Calculated properties

Calculations on Mg$_8$AgZn$_2$ [#71] with r2SCAN yield a per-atom electron population of the occupied Ag(4d) states of 9.9, a mean energy of the filled silver 4d states measured from the Fermi level of -5.43 eV, a per-atom electron population of the occupied Zn(3d) states of 10 and a mean energy of the filled zinc 3d states measured from the Fermi level of -7.59 eV.
With r2SCAN+U, we obtain for KCeCu2Cl8 [P-1] a per-atom electron population of the occupied K(3p) states of 6.0, an occupied K 3p band centre relative to the VBM of -12.77 eV, a per-atom electron population of the occupied Ce(5d) states of 2.0, a per-atom electron population of the occupied Ce(4f) states of 0.9, an occupied Ce 4f band centre relative to the VBM of -1.87 eV and a per-atom electron population of the occupied Cu(3d) states of 9.5.